Calculated properties

According to r2SCAN+rVV10, monoclinic KRb₂S₄U [P2/m, no. 10] has a calculated minimum direct energy gap of 1.14 eV and a calculated Eg (with SOC) of 0.82 eV.

At the r2SCAN+rVV10 level, monoclinic Bi₄Sb₃Te [Pm, no. 6] shows a bulk modulus of 40 GPa.

According to r2SCAN, Sc2CuGa3 [Pmm2] has a real part ε1 of the complex permittivity for 633 nm light of -0.38 and an imaginary part of the dielectric constant at a wavelength of 633 nm of 18.

According to r2SCAN, iridium-193 Mössbauer spectra of tetragonal CuGa₂Ir₂ [P4/mbm, no. 127] has a δIS (Ir, rel. to Ir metal) of -0.52 mm/s.

At the r2SCAN+rVV10 level, rhombohedral Ac₃K₄LaSe₈ [R3̄m, no. 166] shows an occupation n_5f per Ac atom of 0.4, a centroid of the occupied Ac 5f PDOS (E_VBM = 0) of -1.59 eV, an occupation n_4p per Se atom of 4.8 and a centroid of the occupied Se 4p PDOS (E_VBM = 0) of -0.92 eV.

According to r2SCAN, La2MgAg3 [P-3m1] has a minimum magnesium–silver bond distance d_min of 2.92 Å and a minimum lanthanum–silver bond distance d_min of 3.13 Å.

According to r2SCAN, LaGa4 [I4/mmm] has a CIE L* of 84, a CIELAB red-green coordinate a* of 0.00, a b* of 1 and a CIELAB chroma C* of 1.

According to r2SCAN+rVV10, monoclinic C₁₈H₂₂N₂O₆ [C2, no. 5] has a splitting of the top two valence bands of 0.56 eV.

At the r2SCAN+rVV10 level, monoclinic tetrafluoroethylene (C₂F₄) [P2₁/c, no. 14] shows an energy above the ground-state hull of 428 meV/atom, an E_coh per atom of 4.43 eV atom⁻¹ and a ρ_calc of 2.38 g/cm³.

According to r2SCAN+rVV10, orthorhombic BaSe₄Yb₂ [Pnma, no. 62] has a barycentre of the filled part of the Se 4p band referenced to the Fermi energy of -1.69 eV.

At the r2SCAN level, orthorhombic In₂Ir₂MgRhY₃ [Amm2, no. 38] shows an absorptive part of the interband relative permittivity at 3 eV of 15 and an absorptive part of the interband relative permittivity at 5 eV of 7.1.

At the r2SCAN level, tetragonal AuCa₈P₅ [I4̄, no. 82] shows an in-plane (ab) electron effective mass of 2.0 m₀ and a me* along c of 3.4 m₀.